First-principles data

According to PBEsol, the (11-20) surface of Cr4GeC2As in P-6m2 (5.9 Å film) has a work function of 4.59 eV.

According to OFR2, Zn substituting for Pt in Mg6Rh2Pt in P-3m1 (1 in 4) has a density of states within about 0.4 eV of the Fermi level of 0.384 states/eV per atom.

At the vdW-DF-C09 level, the (010) facet of MoRuGe4 in P21/m (slab thickness = 7.0 Å) (remark: doubtful: it includes the strain energy of another functional's geometry) shows a surface energy of 1.63 J/m2.

At the r2SCAN level, the (100) facet of VWMoGe6 in Fmm2 (slab thickness = 9.3 Å) shows a mean distance to the nearest neighbour of 2.599 Å, a distance between the film's outermost nuclei of 7.214 Å and a shortest distance between two atoms of 2.549 Å.

At the r2SCAN level, a Nb-for-Ta substitution in TiTaMoAl in P4mm (1-in-8 replacement) shows a lattice constant a of 3.274 Å, a lattice constant c of 6.110 Å, a mean distance from the doped site to its 14 nearest neighbours of 2.965 Å and a change in volume per atom of 0.029 %.

According to PBEsol, the (010) facet of SbAs2Se6 in C2/c (slab thickness = 10.4 Å) has a density of states within about 0.2 eV of the Fermi level of 0.380 states/eV per atom.

At the PBEsol level, a 2D form of Sb2Te5 shows an electron affinity of 4.33 eV.

According to OFR2, Ti6Ir7Al16 in Fm-3m has a density of states within about 0.4 eV of the Fermi level of 0.547 states/eV per atom.

At the HISS level, the (100) facet of KPbF2Br in Cmcm (slab thickness = 8.9 Å) shows a calculated band gap of 5.44 eV.

At the SevenNet-l3i5 (machine-learned potential) level, a neutral Ga monovacancy (site 4 of 4) in Ga4AlP3As2 in Cm (30-atom simulation cell, with respect to the elemental phases) shows a formation energy of 2.93 eV.

According to r2SCAN, neutral interstitial H in Y3AgIn5 in P31m (27-atom host supercell) has a density of states within about 0.4 eV of the Fermi level of 0.406 states/eV per atom.

According to LDA, the (110) facet of Hg2As3Br in C2/c (slab thickness = 12.1 Å) has an ionization potential of 5.81 eV.